DFT results

Formula; Space group; Case; Method; Remark; Result
Y4InSnC2; #187; neutral In_i defect, supercell size: 32 atoms, reference: pure elements; DFT-PBEsol; doubtful: a reported test of magnetic order or of stability may not show what is said of it; formation energy -0.69 eV
TaGeTe4; #36; -; HSE06+D3(BJ); -; density of states within about 0.4 eV of the Fermi level 0.329 states/eV per atom
FeB; #63; -; PBEsol+DMFT; -; "largest lasting moment of a d shell in the paramagnet 0.984 μB; largest instantaneous moment of a d shell 1.925 μB"
RbAgI2; #119; -; DFT-r2SCAN; -; hole mass (harmonic mean over directions) 0.736 m_e
YIrGe; #62; (010) face, 4.3 Å thick layer; DFT-r2SCAN; -; "mean distance to the nearest neighbour 2.562 Å; distance between the film's outermost nuclei 2.554 Å; shortest distance between two atoms 2.462 Å"
C15 YbCo2; -; -; DFT-HSE06; -; "density of states within about 0.4 eV of the Fermi level 0.461 states/eV per atom; spin polarisation near the Fermi level -59.28 %; largest spin moment on one atom 1.812 μB"
Sr2BiSbO2Te3; Cm; -; DFT-r2SCAN; doubtful; hole mass (harmonic mean over directions) 0.358 m_e
SrPdAs; P63/mmc; (11-20) surface, 4.2 Å film; DFT-PBEsol; -; density of states within about 0.2 eV of the Fermi level 1.144 states/eV per atom
Na3GaI4; #139; Si_Ga defect, substitution level 1/4; DFT-r2SCAN; doubtful; computed widest gap near the Fermi level 1.558 eV
Ir3RhIn4; #139; (100) face, 9.1 Å thick layer; DFT-HSE06; -; density of states within about 0.2 eV of the Fermi level 0.336 states/eV per atom
Sr2Ga2Al; #12; -; DFT-r2SCAN; -; formation energy -0.46 eV per atom
Rb2ScInCl6; #148; neutral H_i defect, simulation box of 30 atoms; r2SCAN+D3(BJ)-ATM; -; net spin moment of the cell 1 μB